Computed values

RS-DDH run on H₆CdI₂C₂N₂O₂ [P-1, no. 2], Arᵢ[0], 30-atom simulation cell finished: computed max. energy gap near E_F = 5.215 eV, computed energy gap between occupied and unoccupied states = 5.215 eV
optPBE-vdW run on Pd3In2As [Cmc21], (100) surface, 11.6 Å film finished: work function = 4.4 eV
PBEsol run on (0001) TiMo₄ surface [R-3m, no. 166], 13.6 Å thick film finished: density of states N(E) averaged over approximately E_F ± 0.2 eV = 0.674 states/eV per atom
r2SCAN+rVV10 run on (001) NiCu₈ surface [I4/mmm, no. 139], 5.3 Å thick film finished: work function = 4.8 eV
PBEsol+D3(BJ) run on (100) CdZnSSe surface [Pmn2₁, no. 31], 6.1 Å thick film (remark: doubtful: it includes the strain energy of another functional's geometry) finished: specific surface energy = 0.7 J m-2
PET-OMAD-S (machine-learned potential) run on CoGa₂ [P2₁/m, no. 11], Al_Ga (11-fold site), 1 of 24 replaced finished: energy of substitution = -0.3 eV
PBEsol run on V2CO [Cmcm] finished: density of states N(E) averaged over approximately E_F ± 0.4 eV = 0.678 states/eV per atom
HSE12s run on (001) SrRh₂As₂ surface [P2₁/c, no. 14], 16.7 Å thick film finished: density of states N(E) averaged over approximately E_F ± 0.2 eV = 0.281 states/eV per atom